Simulation summary

* OH-terminated amorphous HfO2 (6.7 OH nm⁻²), reaction Hf(NMe2)4 → HfC8H24N4(H)* (in which the surface's O-H bond parts, with what it took from the surface in brackets; Hf(NMe2)4 = tetrakis(dimethylamido)hafnium) at a full inhibitor layer of imidazole (bound by imidazole + OH* → C3H3N2* + H2O; 3.3 per nm²), less one molecule per cell,, 1.19 nm² surface unit cell: r²SCAN+rVV10 (remark: not checked against measurements; from a constrained structure, not a true saddle; one patch of a glass that a learned potential made) ETS relative to the separated reactants -1.57 eV
* alpha-cristobalite SiO2(101) with 4.9 surface Si-H sites/nm², reaction Si-H* + RuO4 → Si-(RuO4·H)*, 1.63 nm² surface unit cell: ωB97M-V//r²SCAN+rVV10 (remark: r2SCAN+rVV10 missed its lab check on barriers) ETS relative to the separated reactants 0.24 eV
* bare W(110), reaction HfCp(OMe)3 → Hf(C5H5)(OMe)2* + OMe* (HfCp(OMe)3 = (cyclopentadienyl)trimethoxohafnium) at a full inhibitor layer of aniline (bound by aniline → C6H6N* + ½ H2; 2.7 per nm²), 1.48 nm² cell: optB88-vdW//r²SCAN+rVV10 (remark: not checked against measurements; from a constrained structure, not a true saddle) ETS relative to the separated reactants 2.07 eV, activation barrier from the adsorbed state 3.11 eV, transition-state energy difference between the inhibited and uninhibited surfaces (inhibited − uninhibited, each at its best site) 4.89 eV
* clean (111) surface of copper, reaction Hf(NMe2)4 → Hf(NMe2)3* + NMe2* (Hf(NMe2)4 = tetrakis(dimethylamido)hafnium) at a full inhibitor layer of butyltrihydroxysilane (bound by Si(nBu)(OH)3 → SiC4H11O3* + ½ H2; 5.4 per nm²), 1.48 nm² surface unit cell: rev-vdW-DF2//r²SCAN+rVV10 (remark: not checked against measurements; a surface atom is drawn up, over an unknown barrier; from a constrained structure, not a true saddle; its electronic state is in doubt; the reference layer relaxed to a lower form) ETS relative to the separated reactants 3.19 eV, activation barrier from the adsorbed state 3.65 eV
* clean (0001) surface of ruthenium, reaction [C2H3O2]* + CoCp(CO)2 → [C2H3O2]Co(C5H5)(CO)* + CO (CoCp(CO)2 = dicarbonyl(cyclopentadienyl)cobalt) at a full inhibitor layer of acetic acid (bound by AcOH → C2H3O2* + ½ H2; 7.6 per nm²), 1.57 nm² surface unit cell: r²SCAN+rVV10 (remark: not checked against measurements; its electronic state is in doubt) ETS relative to the separated reactants 1.93 eV, activation barrier from the adsorbed state 2.40 eV
* clean (100) surface of TiN, reaction [C5H7N2]* + Mo(CO)6 → [C5H7N2]Mo(CO)5* + CO at a full inhibitor layer of 1,3-dimethylimidazol-2-ylidene (bound by IMe → C5H7N2* + ½ H2; 3.4 per nm²), 1.78 nm² surface unit cell: rev-vdW-DF2//r²SCAN+rVV10 (remark: not checked against measurements; from a constrained structure, not a true saddle) ETS relative to the separated reactants 2.75 eV
* clean (110) surface of molybdenum, reaction [C4H9O3P]H* + MoF6 → [C4H9O3P]MoF5* + HF at a full inhibitor layer of butylphosphonic acid (bound by BuPO3H2 → PC4H10O3* + ½ H2; 5.9 per nm²), 1.54 nm² surface unit cell: rev-vdW-DF2//r²SCAN+rVV10 (remark: not checked against measurements; from a constrained structure, not a true saddle; its electronic state is in doubt) ETS relative to the separated reactants 3.55 eV
* hydroxylated w-ZnO(0001) with 5.6 bridging OH nm⁻², reaction [C6H5N]H* + MoCl5 → [C6H5N]MoCl4* + HCl at a full inhibitor layer of aniline (bound by aniline + OH* → C6H6N* + H2O; 4.9 per nm²), 1.44 nm² surface unit cell: HSE06-D3(BJ)//r²SCAN+rVV10 (remark: not checked against measurements; from a constrained structure, not a true saddle; the polar slab has an unscreened field) ETS relative to the separated reactants 3.19 eV